Simulation summary

When P42/nmc tetragonal ZrO₂, Ca on 3.12% of cation sites, compensating O vacancies on 1.56% of O sites (film constrained in plane to the (111) net of the polar phase, biaxially strained by -3%, own lowest-energy orientation, alloy modeled by one Zr₃₁CaO₆₃ SQS) is calculated with r2SCAN+rVV10 (remark: the tetragonal cell is distorted, and is tetragonal only on average), the effective coordination number of Ca is 6.7, the mean bond length of Ca is 2.324 Å, the effective coordination number of Zr is 6.3, the mean bond length of Zr is 2.133 Å, the effective coordination number of O is 3.2 and the mean bond length of O is 2.138 Å.
We ran r2SCAN+rVV10 on Ca-doped polar orthorhombic HfO₂ (Pca2₁) with Ca on 3.12% of cation sites and charge-compensating vacancies on 1.56% of O sites ((111) film, biaxial strain ε = +1%, one quasi-random cation arrangement in a Hf₃₁CaO₆₃ cell) and found that its effective coordination number of Ca is 5.9, its mean bond length of Ca is 2.303 Å, its effective coordination number of Hf is 6.6, its mean bond length of Hf is 2.134 Å, its effective coordination number of O is 3.4 and its mean bond length of O is 2.136 Å.